1. orthorhombic Li2AgAuTiS4 (I222): r²SCAN average electron effective mass 0.62 m_e